[r2SCAN] SrRuO₄F [C2/m]: mean atomic spin moment of ruthenium including its induced spin density = 1 μB
[r2SCAN] WP₂ [Cmc2₁]: spectral reflectance R(λ) at 450 nm = 45 %, spectral reflectance R(λ) at 550 nm = 48 %, spectral reflectance R(λ) at 633 nm = 46 %, spectral reflectance R(λ) at 650 nm = 46 %
[r2SCAN] D024 ZrPt3 [P63/mmc]: occupation n_4d per Zr atom = 2.9, occupied Zr 4d band center relative to the Fermi level = -3.95 eV, occupation n_5d per Pt atom = 9.0, occupied Pt 5d band center relative to the Fermi level = -3.86 eV
[r2SCAN] MgCu₅Al₂ [P4/mmm]: C11 = 236 GPa, C12 = 25.1 GPa, C13 = 109 GPa, C33 = 148 GPa, C44 = 105 GPa, C66 = 20.9 GPa
[r2SCAN] Mg₅Rh₂ [R-3m]: occupation n_4d per Rh atom = 9.0, occupied Rh 4d band center relative to the Fermi level = -2.10 eV
[r2SCAN] Ca₅PdAg₄ [P4/mmm]: B_0 = 44 GPa
[r2SCAN+rVV10] OsTc₂O₈ [P-3m1]: density-of-states mass of conduction electrons = 5.8 m₀, effective density of states in the conduction band at 300 K = 3.5e+20 cm⁻³, energy separation between the two lowest conduction bands = 0.14 eV, effective mass of a hole (m*_h) = 0.57 m₀, m_dh* = 1.8 m₀, 300 K effective density of valence-band states N_V = 5.8e+19 cm⁻³
[r2SCAN shifted to the HSE06 gap] KCO [I4/mmm]: lowest photon energy with direct absorption coefficient α_dir ≥ 1 μm⁻¹ = 4.12 eV, computed absorption onset energy minus bandgap = 0.51 eV, lowest photon energy with direct absorption coefficient α_dir ≥ 10 μm⁻¹ = 5.99 eV, α at 589 nm (direct transitions only) = 0.00 per μm, ideal solar conversion efficiency of a 0.5 micron thick PV cell without phonon-assisted absorption = 0.3 %